{"formula": "gas-phase dissociation YH(OMe)2⁺ (rearranged) → Y(OMe)2⁺ + H", "xc": "ωB97M-V//ωB97X-D3(BJ)", "remark": "not checked against measurements", "dissociation energy at 0 K [eV]": 1.03}